Ba2SrCaO8 (space group Immm)
functional: DFT (LDA)
remark: doubtful: it includes the strain energy of another functional's geometry
E_f: -2.14 eV/atom

ZrNi4Ga (space group F-43m)
functional: PET-OMat-S (machine-learned potential)
E_f: -0.44 eV/atom

Li2Al2SSe3 (space group C2)
functional: r2SCAN+D3(BJ)-ATM
remark: doubtful: it includes the strain energy of another functional's geometry
E_f: -1.33 eV/atom

YPd5Te (space group P4/mmm)
functional: WC
E_f: -0.58 eV/atom

Ca2SnPtO6 (space group C2/m)
functional: DFT (r2SCAN)
E_f: -2.15 eV/atom

Cs2SrSn2Se4 (space group C2/m)
functional: optB88-vdW
E_f: -1.18 eV/atom

CdB2GeO6 (space group R-3)
functional: SevenNet-0 (machine-learned potential)
E_f: -1.98 eV/atom

Pb4SSeTe2 (space group Pmm2)
functional: MS-B86bl
E_f: -0.39 eV/atom